Simulation summary

Crystal	Method	Remark	Result
Σ11 (441)/(-2-25)[1-10] asymmetric tilt grain boundary in bcc Ta	r2SCAN	this method missed its lab check; may depend on the cell's size	grain-boundary energy γGB 1.458 J/m²; excess volume per unit interface area 0.15 Å
the Σ37 (610)[001] symmetric tilt grain boundary in rock-salt TiN	RPBE	not checked against measurements	grain-boundary energy, γGB 1.655 J/m²
the Σ25 (430)[001] symmetric tilt grain boundary in rock-salt MgO	PBEsol	not checked against measurements; may depend on the cell's size	grain-boundary energy, γGB 1.456 J/m²
(11-22)[1-100] symmetric tilt grain boundary in AlB2-type TiB2	PBEsol	not checked against measurements	grain-boundary energy, γGB 2.331 J/m²
Σ13 (510)[001] symmetric tilt grain boundary in C11b WSi2	PBEsol	not checked against measurements	grain-boundary energy, γGB 1.721 J/m²
Σ3 (55-1)/(117)[1-10] ATGB in fcc Ag	RPBE	the same calculation in r2SCAN missed its lab check; a lower structure may exist	grain-boundary energy, γGB 0.255 J/m²
asymmetric 35.4° grain boundary (1 -4 1)/(-11 -4 5) (Σ27) in fluorite AuAl2	r2SCAN	not checked against measurements	grain-boundary energy γGB 1.07 J/m²
the Σ15 (5-12)[11-2] symmetric tilt grain boundary in CsCl-type NiAl	r2SCAN	not checked against measurements	grain-boundary energy, γGB 1.268 J/m²; interfacial excess volume per unit area 0.32 Å
the (31-43) twin boundary in hcp Re	RPBE	the same calculation in r2SCAN missed its lab check	grain-boundary energy, γGB 1.585 J/m²
the (11-22)[1-100] symmetric tilt grain boundary in hcp Zr	PBEsol	the same calculation in r2SCAN missed its lab check; a lower structure may exist; the boundary is a wide layer; sensitive to the k-points	grain-boundary energy, γGB 0.226 J/m²
(-1 1 11)//(-7 7 5) asymmetric tilt boundary between CsCl-type RuAl grains misoriented by 55.9° about [110]	RPBE	not checked against measurements	grain-boundary energy γGB 1.51 J/m²
the Σ11 (7 7 10)/(1 1 14)[1-10] asymmetric tilt grain boundary in bcc W	RPBE	the same calculation in r2SCAN missed its lab check	grain-boundary energy, γGB 2.463 J/m²